Formula  Case  Method  Remark  log10 of the fractional coverage of physisorbed or chemisorbed intact molecules in equilibrium with the gas at 250 °C, not counting reactions
methylated amorphous SiO2 as a model for SiOCH, with 2.8 Si–CH3 nm⁻² and 1.4 OH nm⁻²  bis(1-dimethylamino-2-propoxo)nickel adsorbed, in-plane cell area 1.45 nm², pressure of the gas 10 Pa  transition-state theory on ωB97M-V//r2SCAN+rVV10  not checked against measurements; one patch of a glass that a learned potential made; the slab may have a lower form  -2.2